Computed values

transition-state theory on r2SCAN+rVV10 (no better than guessing on published processes) gives the initial uptake of bis(ethylcyclopentadienyl)ruthenium after the inhibitor butylphosphonic acid (100 Pa; a layer with a one-molecule gap in each cell wherever it stays) on bare Ru(0001) versus amorphous HfO2 with 6.7 OH per nm² (precursor at 10 Pa) (remark: this method missed its lab check on sticking probabilities; first steps on ideal surfaces, not a film's selectivity; one patch of a glass that a learned potential made; the limits are for a further step that takes 1 s or no time; this approach missed its lab check on selectivity; uptake on HfO2 is rough; uptake on Ru(0001) is rough) a lower bound on the base-10 logarithm of the uptake rate on Ru(0001) relative to HfO$_2$ at 150 °C of -19.6 and an upper limit of log10 of the uptake rate on Ru(0001) over that on HfO$_2$ at 150 °C of -4.2.